First-principles data

We ran PBE on Ba3 O8 Ti3 [C2/m] (uniaxial [100] strain of -1%) and found that its magnetization M is 0.14 μ_B/atom.

When Co1 Cu1 [P-6m2] is calculated with WC (remark: doubtful), the magnetization M is 0.81 μ_B/atom.

When Li5V2F13 [C2/m] is calculated with r²SCAN, the magnetization M is 0.10 μ_B/atom.

We ran PBEsol on Hg1 Mn2 Sn1 [Pmmm] (remark: not the ground state) and found that its magnetization M is 1.73 μ_B/atom.

We ran PBEsol on LiCrS2 [C2/m] (-0.5% uniaxial strain along [001]) and found that its magnetization M is 0.00 μ_B/atom.

When Al4 Fe4 Sc1 Sn4 [Fmm2] is calculated with PBE, the magnetization M is 0.00 μ_B/atom.

When MoFe2Al [I4/mmm] (-3% biaxial strain in the (001) plane) is calculated with r²SCAN, the magnetization M is 0.00 μ_B/atom.

When Au1 Fe2 Ni1 [P2/m] is calculated with optB88-vdW, the magnetization M is 1.49 μ_B/atom.